We ran PET-OMAD-S (machine-learned potential) on TiTaRe2Mo2 intermetallic in Imm2 (at p = 10 GPa) and found that its cell volume per atom is 15.6 Å³/atom. We ran PET-OMAD-S (machine-learned potential) on AgKC2N2 in R-3m (uniaxial strain ∥ [1-100]: -2%) and found that its energy relative to the unstrained structure is 0.343 meV/atom and its uniaxial normal stress (compression negative) is -0.213 GPa.